B3LYP-D4/C-PCM run on third transition state in the aqueous cleavage of the B-N bond of B(NH2)2-NHB(NH2)2 (a cluster model of boron nitride) by OH⁻, 3 further explicit waters, etchant at 1 mol/L, associative path; at this point: B-N breaks finished: B-N distance (bond to the leaving group) = 2.060 Å, magnitude of the imaginary frequency = 271 cm-1
ωB97X-D3(BJ) run on intermediate of the gas-phase ligand exchange Ni(Me-amd)2 + BH3 → NiH(Me-amd) + BH2N(C(CH3)(NCH3))(CH3), singlet, with both the old and the new bonds; Me-amd: N,N'-dimethylacetamidinate (remark: spin-contaminated) finished: B-N distance (bond that the reaction forms) = 1.54 Å, B-N Mayer bond order (bond that the reaction forms) = 0.87